Simulation summary

| Compound | Case | Functional | Remark | Result |
|---|---|---|---|---|
| Si–O scission in SiF3-OH by H2PO4⁻(aq) | associative attack at 1 molar etchant, with 3 more water molecules included explicitly | ωB97M-V/SMD//B3LYP-D4 | this method missed its lab check | relative Gibbs energy of the pre-reactive complex (25 °C, separated reactants as zero) 5.0 kJ/mol; free energy of the Si–O bond-forming transition state TS1 relative to the isolated reactants at 25 °C 9.9 kJ/mol; relative free energy ΔG of the adduct IM1 at 25 °C (separated reactants taken as zero) -19.9 kJ/mol; Gibbs energy ΔG of the 2nd intermediate (addition complex) relative to the infinitely separated reactants at 25 °C 7.4 kJ/mol; Gibbs free energy of TS3 (Si-O bond cleavage) relative to the separated reactants at 25 °C 23.8 kJ/mol; relative Gibbs energy of the post-reaction complex (25 °C, separated reactants as zero) 17.9 kJ/mol |
| wet-chemical oxidation by aqueous H2SO5 of the Si-Si bond of SiH(OH)-Si on a Si(100)-like edge of a 10-atom Si cage cluster passivated with H | 1 mol dm⁻³ preassociated etchant, 3 further water molecules treated explicitly, oxidation in more than one elementary step | PBE0-D3(BJ)/SMD//B3LYP-D4 | this method missed its lab check | relative Gibbs energy of the pre-reactive complex (25 °C, separated reactants as zero) 12.7 kJ/mol; Gibbs activation energy ΔG‡ of TS1 measured from the separate reactants (2 H transfers with formation of the Si-O bond, 25 °C) 87.6 kJ/mol; ΔG of the adduct intermediate with respect to the separate reactants at 25 °C 82.0 kJ/mol; ΔG‡ of TS2 for Si–O formation with Si–Si cleavage, O–O cleavage and H transfer at 25 °C, measured from the separated reactants 91.0 kJ/mol; relative Gibbs energy of the post-reaction complex (25 °C, separated reactants as zero) -464.5 kJ/mol |
| OH⁻-induced splitting of Ge(SiH3)(OH)F-SiH3 (SiGe model cluster) at its Ge–Si bond under aqueous conditions | associative attack at 1 molar etchant, with 3 more water molecules included explicitly | LC-ωPBE-D3(BJ)/SMD//B3LYP-D4 | this method missed its lab check | relative Gibbs energy of the pre-reactive complex (25 °C, separated reactants as zero) 3.9 kJ/mol; relative Gibbs energy of TS1 (Ge-O bond forming and H transfer, 25 °C, separated reactants taken as zero) 19.4 kJ/mol; relative free energy ΔG of the adduct IM1 at 25 °C (separated reactants taken as zero) -10.8 kJ/mol; G_rel(TS2) at 25 °C (Ge–Si bond rupture, isolated reactants = 0) 85.7 kJ/mol; Gibbs free energy of the second intermediate (bond cleaved, new group on the central atom) relative to the separated reactants at 25 °C 80.0 kJ/mol; free energy of the H-transfer transition state TS3 relative to the isolated reactants at 25 °C 84.9 kJ/mol |
| the aqueous cleavage of the Si-O bond of Si(OSiH3)3-OH (a cluster model of SiO2) by water (helped by acetic acid) | 3 further explicit waters, etchant at 1 mol/L, associative path | PBE0-D3(BJ)/SMD//B3LYP-D4 | this method missed its lab check | relative Gibbs energy of the pre-reactive complex (25 °C, separated reactants as zero) 8.7 kJ/mol; free energy of the Si–O bond-forming transition state TS1 relative to the isolated reactants at 25 °C 59.1 kJ/mol; ΔG of the adduct intermediate with respect to the separate reactants at 25 °C 54.4 kJ/mol; ΔG(TS2, Si–O cleavage + 2 H transfers) vs. separated reactants at 25 °C 66.0 kJ/mol; relative Gibbs energy of the post-reaction complex (25 °C, separated reactants as zero) 15.2 kJ/mol |
| hydrolysis of the Zr–O bond in the ZrO2 cluster model Zr(OH)3-OZr(OH)3 by H2O in aqueous solution | hydrolysis in pure H₂O, 6 explicit waters in addition to the reactants | PBE0-D3(BJ)/SMD//B3LYP-D4 | this method missed its lab check; includes the metal's uptake of water; the metal may hold too few waters; forms with a further bridge, which can be much lower, were left out | relative Gibbs energy of the pre-reactive complex (25 °C, separated reactants as zero) -74.2 kJ/mol; Gibbs energy of the activated complex for zirconium–oxygen bond rupture minus that of the isolated reactants at 25 °C -37.9 kJ/mol; relative Gibbs energy of the post-reaction complex (25 °C, separated reactants as zero) -45.7 kJ/mol |
| hydrolysis of the Si–N linkage of the SiF2-NH moiety in a ring-shaped silicon nitride model cluster, SiF2NH(SiH2NH)3, in water with H3O⁺ acting as the acid | associative attack at 1 molar etchant, with 3 more water molecules included explicitly | ωB97M-V/SMD//B3LYP-D4 | this method missed its lab check | relative Gibbs energy of the pre-reactive complex (25 °C, separated reactants as zero) 34.7 kJ/mol; free energy of the Si–O bond-forming transition state TS1 relative to the isolated reactants at 25 °C 52.9 kJ/mol; relative free energy ΔG of the adduct IM1 at 25 °C (separated reactants taken as zero) 19.2 kJ/mol; Gibbs energy ΔG of the 2nd intermediate (addition complex) relative to the infinitely separated reactants at 25 °C 9.9 kJ/mol; Gibbs free energy of TS3 (Si-N bond cleavage) relative to the separated reactants at 25 °C 25.1 kJ/mol; relative Gibbs energy of the post-reaction complex (25 °C, separated reactants as zero) -47.4 kJ/mol |
| reaction of HCl with the indium silicate model compound In(OH)2(H2O)-OSi(OH)3 to break the In–O bond under aqueous conditions | 1 M pre-complexed etchant, +3 explicit H2O, new metal-ligand bond forms first | ωB97M-V/SMD//B3LYP-D4 | this method missed its lab check; includes the metal's uptake of water; the metal may hold too few waters; forms with a further bridge, which can be much lower, were left out | relative Gibbs energy of the pre-reactive complex (25 °C, separated reactants as zero) -81.0 kJ/mol; free energy of the In–Cl bond-forming transition state TS1 relative to the isolated reactants at 25 °C -63.3 kJ/mol; Gibbs free energy of the first intermediate (bond intact, new non-water ligand on the metal) relative to the separated reactants at 25 °C -93.1 kJ/mol; Gibbs free energy change from the isolated reactants to the second transition state (involving 2 H transfers) at 25 °C -65.1 kJ/mol; ΔG(separated reactants → Int2) at 25 °C, with the bond still intact and a new ligand other than water on the metal -78.0 kJ/mol; Gibbs free energy of TS3 (In-O bond cleavage) relative to the separated reactants at 25 °C -61.6 kJ/mol |
| HF2⁻-induced splitting of SiF3-OSi(OH)3 (SiO2 model cluster) at its Si–O bond under aqueous conditions | associative attack at 1 molar etchant, with 4 more water molecules included explicitly | LC-ωPBE-D3(BJ)/SMD//B3LYP-D4 | this method missed its lab check | relative Gibbs energy of the pre-reactive complex (25 °C, separated reactants as zero) 7.3 kJ/mol; relative free energy ΔG of the adduct IM1 at 25 °C (separated reactants taken as zero) -30.9 kJ/mol; Gibbs free energy of TS2 (Si–F bond formation with H transfer) relative to the separated reactants at 25 °C -6.1 kJ/mol; Gibbs energy ΔG of the 2nd intermediate (addition complex) relative to the infinitely separated reactants at 25 °C -29.7 kJ/mol; relative free energy ΔG of the adduct INT3 at 25 °C with the separated reactants as reference -44.4 kJ/mol; ΔG(TS4) vs. separated reactants (Si–O cleavage, 25 °C) -20.2 kJ/mol |